Computed values

Task: estimate the DFT-PBEsol result for Ag3Zn (Pm-3m).
Answer: avg. Fermi velocity v_F 11.79 10⁵ m/s